{"compound": "Pb4HfNbTi2O12", "space_group": "Amm2", "method": "PBEsol", "energy of mixing from Pb2HfTiO6 and Pb2NbTiO6 in the Pmm2 structure [meV/atom]": 8.367}